Relaxed structures from a DFT study of these cases:
- bulk tetragonal (P42/nmc) ZrO2; clamped to the polar phase's lattice in its (100) plane, pseudocubic indices, fourfold axis in the plane along the polar phase's long axis
- bulk fcc Rh; stress-free
- a shorted capacitor of tetragonal (P42/nmc) ZrO2 (100) between Rh(110) electrodes; 8 cation planes thick, clamped to the polar phase's lattice, pseudocubic indices, fourfold axis in the plane along the polar phase's long axis, fcc Rh strained to fit the film, abrupt single-domain model

They can include metastable forms, forms that only their symmetry keeps from distorting, and reference structures, such as a clean host or a free molecule. Many lattices were held, and may come from another functional. Learned potentials proposed many of the starting structures, and made any amorphous part.

A periodic stack of film and electrode (96 O, 56 Rh and 48 Zr atoms), relaxed in r2SCAN+rVV10 with its third lattice vector free:
200
Lattice="5.2694 0 0 0 15.1772 0 0.0073 -2.5087 31.2105" pbc="T T T"
Zr 5.071 10.188 0.008
Zr 2.821 12.809 0.079
Zr 0.196 14.985 0.056
O 1.205 3.874 0.799
O 3.304 6.172 0.83
O 3.851 8.759 0.848
O 0.672 6.461 0.865
O 3.788 1.225 1.03
O 1.119 11.408 1.108
O 3.849 3.812 1.331
O 1.193 1.272 1.44
O 1.228 8.822 1.375
O 4.234 13.882 1.448
O 3.792 11.369 1.499
O 1.591 13.928 1.456
Zr 5.112 2.557 2.313
Zr 2.425 4.987 2.397
Zr 5.051 7.664 2.423
Zr 2.456 10.093 2.387
Zr 2.727 0.092 2.528
Zr 0.052 12.557 2.593
O 0.88 3.85 3.501
O 3.999 6.218 3.46
O 1.36 6.405 3.505
O 3.494 8.778 3.551
O 4.247 1.301 3.683
O 3.464 3.812 3.783
O 0.799 8.824 3.843
O 1.587 11.318 3.777
O 1.613 1.128 3.928
O 3.593 14.025 3.945
O 4.224 11.494 4.007
O 0.959 13.758 3.985
Zr 5.046 5.058 4.877
Zr 2.386 7.587 4.912
Zr 5.238 -0.007 5.048
Zr 2.565 2.493 5.07
Zr 2.605 12.669 5.092
Zr 5.2 10.156 5.151
O 3.455 6.244 6.041
O 1.459 3.846 6.138
O 0.816 6.4 6.08
O 4.077 8.824 6.228
O 3.652 1.254 6.287
O 4.136 3.786 6.252
O 1.499 8.859 6.32
O 1.007 1.263 6.355
O 0.99 11.371 6.413
O 1.566 13.879 6.444
O 4.214 13.93 6.412
O 3.617 11.409 6.486
Zr 5.198 2.535 7.533
Zr 2.556 5.031 7.472
Zr 5.19 7.616 7.5
Zr 2.606 0.009 7.595
Zr 2.52 10.124 7.624
Zr 5.195 12.662 7.671
O 4.155 6.276 8.638
O 0.988 3.841 8.701
O 1.528 6.379 8.676
O 1.554 1.269 8.837
O 4.197 1.272 8.836
O 3.6 3.785 8.75
O 0.93 8.858 8.833
O 3.615 8.86 8.837
O 3.604 13.935 8.919
O 1.535 11.335 8.998
O 4.163 11.447 9.041
O 0.992 13.874 8.973
Zr 5.194 5.057 10.004
Zr 2.521 7.588 10.043
Zr 5.201 0.01 10.135
Zr 2.605 2.532 10.078
Zr 5.197 10.1 10.172
Zr 2.561 12.686 10.199
O 1.564 3.84 11.228
O 3.615 6.311 11.191
O 1.008 1.278 11.318
O 4.211 3.788 11.259
O 0.988 6.346 11.262
O 1.503 8.857 11.347
O 3.652 1.288 11.386
O 4.081 8.898 11.448
O 4.141 13.935 11.417
O 1.464 13.87 11.537
O 0.822 11.314 11.594
O 3.461 11.479 11.638
Zr 5.2 7.563 12.525
Zr 2.568 0.048 12.604
Zr 5.238 2.55 12.623
Zr 2.603 5.049 12.583
Zr 2.395 10.125 12.753
Zr 5.054 12.664 12.79
O 1.614 1.412 13.747
O 3.588 3.688 13.724
O 0.953 3.965 13.685
O 4.226 6.225 13.67
O 0.815 8.89 13.828
O 1.591 6.4 13.901
O 3.476 13.907 13.885
O 4.251 1.24 13.991
O 3.51 8.94 14.118
O 1.38 11.307 14.168
O 4.018 11.506 14.221
O 0.893 13.865 14.172
Zr 2.735 2.446 15.147
Zr 0.061 5.166 15.086
Zr 5.07 10.054 15.245
Zr 2.469 7.628 15.284
Zr 2.44 12.728 15.273
Zr 5.125 -0.014 15.355
O 1.203 1.268 16.234
O 1.596 3.792 16.214
O 4.239 3.837 16.223
O 3.804 6.353 16.177
O 3.86 -1.267 16.338
O 1.244 8.897 16.299
O 3.799 1.317 16.646
O 1.131 6.312 16.57
O 3.864 8.963 16.825
O 0.684 11.257 16.806
O 1.215 -1.334 16.876
O 3.313 11.552 16.851
Zr 0.203 2.732 17.616
Zr 2.827 4.911 17.592
Zr 2.45 0.089 17.719
Zr 5.079 7.533 17.668
Zr 2.13 10.162 17.855
Zr 4.783 12.634 17.872
O 3.753 3.373 18.589
O 1.12 4.295 18.589
O 3.972 -0.827 18.726
O 1.066 1.2 18.725
O 3.691 6.453 18.688
O 1.321 8.432 18.696
Rh 1.174 11.427 20.245
Rh 3.819 11.368 20.256
Rh 1.163 0.117 20.462
Rh 3.801 0.055 20.507
Rh 3.785 7.509 20.45
Rh 1.163 7.57 20.496
Rh 1.139 3.835 20.573
Rh 3.773 3.791 20.573
Rh 5.115 9.532 21.611
Rh 2.485 13.262 21.614
Rh 2.475 9.508 21.654
Rh 5.116 13.288 21.659
Rh 2.462 1.929 21.805
Rh 5.099 1.924 21.821
Rh 2.465 5.703 21.823
Rh 5.095 5.698 21.795
Rh 1.16 11.408 23.003
Rh 3.793 11.382 23.005
Rh 1.158 0.021 23.064
Rh 3.782 0.011 23.084
Rh 1.145 7.606 23.08
Rh 3.791 7.608 23.06
Rh 1.143 3.82 23.156
Rh 3.78 3.808 23.154
Rh 2.47 -1.877 24.373
Rh 5.104 -1.879 24.375
Rh 2.468 9.502 24.377
Rh 5.104 9.491 24.377
Rh 2.471 1.911 24.51
Rh 5.104 1.92 24.509
Rh 2.47 5.715 24.509
Rh 5.104 5.717 24.51
Rh 1.144 11.391 25.729
Rh 3.777 11.403 25.729
Rh 1.157 0.021 25.817
Rh 3.781 0.019 25.795
Rh 1.148 7.599 25.808
Rh 3.792 7.607 25.829
Rh 1.158 3.802 25.883
Rh 3.795 3.827 25.88
Rh 2.46 -1.892 27.084
Rh 5.099 -1.888 27.055
Rh 2.462 9.51 27.069
Rh 5.095 9.515 27.085
Rh 5.112 1.923 27.228
Rh 2.478 5.701 27.23
Rh 2.481 1.949 27.27
Rh 5.118 5.676 27.274
Rh 1.135 11.38 28.313
Rh 3.769 11.424 28.308
Rh 1.151 -0.079 28.421
Rh 3.801 -0.024 28.373
Rh 1.161 7.639 28.388
Rh 3.795 7.706 28.435
Rh 1.186 3.782 28.641
Rh 3.81 3.84 28.632
O 1.067 -1.168 30.156
O 3.97 0.855 30.158
O 1.32 6.778 30.189
O 3.689 8.757 30.198
O 1.118 10.912 30.293
O 3.752 11.84 30.295
Zr 4.775 2.579 31.005
Zr 2.127 5.047 31.031
Zr 2.447 -0.057 31.166
